Formula & System & Method & Remark & ²H quadrupole coupling constant C_Q [MHz] & Asymmetry ηQ of the quadrupole coupling tensor \\
\hline
amorphous In-Ga-O with In:Ga = 2:1 & H atom (neighbours Ga at 1.54 Å (which has 4 O); nearest O at 2.59 and 2.59 Å; H at 2.26 Å) at an O vacancy holding two H (charge 0; as two H on metals; the missing O was bonded to 1 In and 2 Ga; nearest metals Ga at 1.9 Å, Ga at 2.0 Å, In at 2.5 Å, In at 3.1 Å and In at 3.3 Å) & LAK on r²SCAN geometries & such values missed their lab check, which had only other elements; a learned potential made the glass & 0.079 & 0.06 \\
amorphous Ga-Zn oxide (Ga:Zn = 1:5) & H atom (neighbours Zn at 1.73 Å (which has 3 O), Zn at 1.74 Å (3 O); nearest O at 2.90 and 2.95 Å) at an O vacancy holding two H (charge +2; as one H on metal and a hydroxyl; the missing O was bonded to 4 Zn; nearest metals Zn at 1.9 Å, Zn at 2.0 Å, Zn at 2.4 Å, Zn at 2.7 Å and Zn at 3.5 Å) & r²SCAN & such values missed their lab check, which had only other elements; a learned potential made the glass & 0.039 & 0.76 \\
amorphous Ga-Zn oxide (Ga:Zn = 2:1) & H atom (of a hydroxyl; nearest O at 0.971 and 2.19 Å; its O has Ga at 1.94 Å (which has 3 O), Zn at 2.10 Å (4 O), Zn at 2.12 Å (4 O)) at interstitial H (charge -1; as a hydroxyl; nearest metals Ga at 2.4 Å, Zn at 2.5 Å, Ga at 2.7 Å, Zn at 2.8 Å and Ga at 2.9 Å) & LAK on r²SCAN geometries & such values missed their lab check, which had only other elements; a learned potential made the glass; metals trap two of the electrons; includes a lasting rearrangement of the glass & 0.285 & 0.06 \\
amorphous In-Ga-Zn-O (In:Ga:Zn = 3:2:1) & H atom (of a hydroxyl; nearest O at 1.054 and 1.40 Å; its O has Ga at 1.86 Å (which has 5 O), Ga at 2.02 Å (5 O)) at an O vacancy with two H 2.1 and 4.1 Å away (charge +2; as one H on metal and a hydroxyl; the missing O was bonded to 1 In and 2 Ga; the metals nearest to the vacant site are Ga at 2.4 Å, In at 2.5 Å, Ga at 2.6 Å, In at 3.2 Å and In at 3.3 Å) & r²SCAN & such values missed their lab check, which had only other elements; a learned potential made the glass & 0.098 & 0.13 \\
amorphous In-Ga-Zn-O (In:Ga:Zn = 10:1:1) & H atom (of a hydroxyl; nearest O at 0.972 and 2.38 Å; its O has In at 2.19 Å (which has 6 O), In at 2.39 Å (6 O), In at 2.42 Å (6 O)) at interstitial H (charge -1; as a hydroxyl; nearest metals In at 2.5 Å, In at 2.6 Å, In at 2.7 Å, In at 2.7 Å and In at 3.0 Å) & r²SCAN & such values missed their lab check, which had only other elements; a learned potential made the glass; it may ionize in a larger cell; metals trap two of the electrons, and in HSE06 such forms are almost never as stable as charge +1; includes a lasting rearrangement of the glass & 0.284 & 0.05 \\
amorphous In-Ga-O with In:Ga = 1:5 & H atom (neighbours Ga at 1.54 Å (which has 3 O), In at 2.43 Å (3 O); nearest O at 2.62 and 2.68 Å) at an O vacancy holding one H (charge -1; as H on metal; the missing O was bonded to 1 In and 2 Ga; nearest metals In at 1.8 Å, Ga at 2.0 Å, Ga at 2.2 Å, Ga at 3.3 Å and Ga at 3.5 Å) & LAK on r²SCAN geometries & such values missed their lab check, which had only other elements; a learned potential made the glass; metals trap two of the electrons, and in HSE06 such forms are almost never as stable as charge +1 & 0.084 & 0.12 \\
amorphous Ga2O3 & H atom (of a hydroxyl; nearest O at 0.968 and 2.08 Å; its O has Ga at 1.86 Å (which has 4 O), Ga at 1.97 Å (5 O)) at interstitial H (charge -1; as a hydroxyl; nearest metals Ga at 2.4 Å, Ga at 2.4 Å, Ga at 2.9 Å, Ga at 3.3 Å and Ga at 3.4 Å) & HSE06 on r²SCAN geometries & such values missed their lab check, which had only other elements; a learned potential made the glass; metals trap two of the electrons; includes a lasting rearrangement of the glass & 0.288 & 0.07 \\
amorphous In-Zn-O with In:Zn = 1:5 & H atom (neighbours Zn at 1.71 Å (which has 4 O), In at 1.90 Å (4 O); nearest O at 2.39 and 2.54 Å) at interstitial H (charge -1; as H on metal; nearest metals Zn at 1.7 Å, In at 1.9 Å, In at 2.8 Å, Zn at 2.8 Å and Zn at 2.9 Å) & HSE06 on r²SCAN geometries & such values missed their lab check, which had only other elements; a learned potential made the glass; usually not the lowest form at this charge & 0.059 & 0.22 \\